Computed values

Within r2SCAN+D3(BJ), CsPbI2Br perovskite (space group No. 123) is found to have an energy of formation of -1.47 eV/atom.

Within MACE-MPA-0 (machine-learned potential), Mo2Ta2CN3 (space group No. 156) is found to have a volume of 10.7 Å³/atom.

Within PBEsol, BaMgHfTiO6 (space group No. 216) is found to have a lowest optical phonon at the zone centre (negative if imaginary) of -245.3 cm⁻¹ and a mean electronic relative permittivity of 5.591.

Within PBEsol+U, VP2O7 (space group No. 4) (+2.4% biaxial strain in the (100) plane) is found to have a largest spin moment on one atom of 1.023 μB.

ZrWSn2S4 (space group No. 187) was studied in rev-vdW-DF2, where its volume equals 22.1 Å³/atom.

Within r2SCAN, a two-dimensional crystal of HfSeTe (+2.4% biaxial strain in its plane) is found to have an electron affinity of 4.91 eV.

Mn3SnN (space group No. 221) was studied in PET-OMat-S (machine-learned potential), where its volume equals 12.3 Å³/atom.

Within HSE06, ordered Cd0.5Hg0.5S0.875Se0.125 (space group No. 6) (+1% biaxial strain in the (001) plane) is found to have a theoretical band gap of 1.10 eV.

MnFeSe2 (space group No. 164) (-0.8% uniaxial strain along [0001]) was studied in optB88-vdW, where its mean Fermi velocity equals 2.774 10⁵ m/s and its largest spin moment on one atom equals 3.773 μB.

AgIn (space group No. 187) (+1.5% uniaxial strain along [11-20]) was studied in RPBE, where its lowest optical phonon at the zone centre (negative if imaginary) equals 59.69 cm⁻¹.

ZrTi2NiSi4 (space group No. 25) was studied in PET-OMat-S (machine-learned potential) (remark: without LO-TO splitting), where its top optical phonon equals 391 cm-1.

Within PW91, Ga3As2Sb (space group No. 156) (remark: doubtful: it includes the strain energy of another functional's geometry) is found to have an energy of formation of -0.26 eV/atom.

Within vdW-DF, MgZrCSe (space group No. 156) is found to have a theoretical band gap of 1.09 eV.

dhcp Pd (space group No. 194) (+3% biaxial strain in the (0001) plane, other dimensions held) was studied in revPBE+SOC, where its density of states within about 0.2 eV of the Fermi level equals 2.309 states/eV per atom and its mean Fermi velocity equals 2.008 10⁵ m/s.

Within GFN1-xTB (tight binding), InN (space group No. 187) is found to have an energy relative to the wurtzite structure of 388.9 meV/atom.

AlTaN2O (space group C2/m) (+2.4% biaxial strain in the (001) plane) was studied in LAK, where its theoretical band gap equals 1.83 eV.

A two-dimensional crystal of ordered NbPtS2Te1.5Se0.5 was studied in PBEsol, where its mean distance to the nearest neighbour equals 2.467 Å, its height between the outermost atoms equals 3.687 Å, its lattice constant a equals 7.071 Å, its lattice constant b equals 12.02 Å and its mean distance from the Nb site to its 6 nearest neighbours equals 2.633 Å.

NaBr (space group Fm-3m) (on the lattice of AgBr) was studied in r2SCAN, where its theoretical band gap equals 5.28 eV. Measurements on unstrained NaBr (Fm-3m) find a band gap of 7.4 eV.

TaNbO5 (space group No. 107) was studied in PBEsol (remark: doubtful), where its hole mass (harmonic mean over directions) equals 1.463 m_e.

Au5Cu3Sn8 (space group P2/m) (+2% uniaxial strain along [001]) was studied in PBEsol, where its longest distance from Au to its first shell of neighbours equals 2.911 Å and its mean transverse strain equals -0.573 %.

Within PBEsol, CsGeCl3 (space group R3m) is found to have a volume of 28.9 Å³/atom.

Within PBEsol, YSc5N6 (space group No. 47) (-1% biaxial strain in the (001) plane) is found to have an energy relative to the unstrained cell of 3.645 meV/atom and a mean in-plane stress, positive in tension of -4.767 GPa.

Within revPBE+D3, a two-dimensional crystal of BiInSe2Te (+0.5% biaxial strain in its plane) (remark: doubtful) is found to have an electron affinity of 4.77 eV.

Within B3LYP, β-Ge3N4 (space group No. 176) (+1.5% uniaxial strain along [1-100]) is found to have a theoretical band gap of 3.95 eV.